First-principles data

- SnS, atomically thin sheet: revPBE theoretical band gap 1.4 eV